Simulation summary

## first intermediate in the aqueous cleavage of the Hf-O bond of Hf(OH)3-OY(OH)2(H2O) (a cluster model of doped or mixed HfO2) by H3PO4, 3 further explicit waters, etchant at 1 mol/L, a path on which the metal first binds the new group; at this point: with the bond whole and a new group other than water on the metal
B3LYP-D4/C-PCM results
Hf(central)–O(leaving) bond length: 2.169 Å